Calculated properties

arsenic selenide in C2/m by r2SCAN+rVV10 -> bulk modulus K 28 GPa [experiment: As2Se3 (amorphous): bulk modulus 14.37 GPa (298 K, adiabatic)]
Sc2AsTe in P6_3/mmc by r2SCAN+rVV10 -> a-axis plasma energy ħω_p 3.96 eV, unscreened plasma frequency along b 3.96 eV, plasma frequency along the c axis 1.12 eV, highest Drude plasma frequency along any direction 3.96 eV
GaCs3OS2 in P2_1/c by r2SCAN meta-GGA -> magnetization M 0.00 μ_B/atom
GaSbO4 in Cmmm by r2SCAN meta-GGA -> bulk modulus K 210 GPa
Pt3SnO8 in P2/m by HSE06 hybrid DFT -> calculated bandgap 1.59 eV
Sr2TiTaO6 (strontium titanium tantalum oxide) in I4/m by r2SCAN meta-GGA -> lowest plasma energy ħω_p over all polarisations 3.46 eV, second-highest principal plasma energy divided by the highest 0.98, flat-surface absorptance averaged over the solar spectrum 59 %, T_vis (daylight, 200 nm thick film) 57 %, localised surface plasmon Q factor (−ε1/ε2) for 555 nm light 0.00, spectral reflectance at 555 nm 5 %
xenon dihydride in R-3m, without spin polarization by r2SCAN+rVV10 -> formation energy per atom 1.35 eV/atom
Zr-Ni-Be compound ZrNi2Be3 in P6/mmm, (20-21)-oriented surface by r2SCAN+rVV10 -> specific surface energy 2.76 J/m^2
Zr4Si7 (zirconium silicide) in P-4m2, (116)-oriented surface by r2SCAN meta-GGA -> specific surface energy 1.67 J/m^2
In2S3 in I41/amd, temperature: 900, bands: hse06, carriers: holes, doping: 19 by strained cells' levels (r2SCAN, without spin-orbit coupling) -> hole deformation potential 2.0 eV
BaNb2O6 in P4mm by r2SCAN meta-GGA -> density 5.31 g/cm³, cohesive energy 6.59 eV/atom [experiment: BaNb2O6 (phase not stated): density 5.44 g/cm³]
PbSe3 (lead selenide) in P2_1/m, (001)-oriented surface by r2SCAN+rVV10 -> specific surface energy 0.21 J/m^2
ordered Na0.5Li1.5AgSb in P-4m2 by r2SCAN meta-GGA -> magnetization M 0.00 μ_B/atom
CuAs2 (copper arsenide) in P2_1/c, temperature: 300 by Boltzmann equation in r2SCAN -> mean κ_lat at T = 300 K obtained by solving the phonon Boltzmann equation with r2SCAN force constants 2.25 W/m·K, lattice thermal conductivity along the least conductive direction at 300 K (BTE, r2SCAN) 1.90 W/m·K, anisotropy factor κ_lat(max)/κ_lat(min) at T = 300 K from the BTE with the r2SCAN meta-GGA 1.37, mean relative spectral width of the phonon modes at 300 K from Boltzmann transport theory at the r²SCAN level 4.22 %, wave-like tunneling fraction of the lattice thermal conductivity at 300 K from the Boltzmann transport equation with r2SCAN 8.00 %
(101)-oriented MgB2C surface in Cmcm by r2SCAN meta-GGA -> E_vac − EF 3.72 eV
BeGeN2 in Pna21, temperature: 300 by Boltzmann equation in r2SCAN -> mean κ_lat at T = 300 K obtained by solving the phonon Boltzmann equation with r2SCAN force constants 68.01 W/m·K, κ_lat along the lowest-conductivity axis (T = 300 K, r²SCAN) 66.0 W/m·K, anisotropy factor κ_lat(max)/κ_lat(min) at T = 300 K from the BTE with the r2SCAN meta-GGA 1.05, mean relative spectral width of the phonon modes at 300 K from Boltzmann transport theory at the r²SCAN level 0.24 %, wave-like tunneling fraction of the lattice thermal conductivity at 300 K from the Boltzmann transport equation with r2SCAN 0.22 %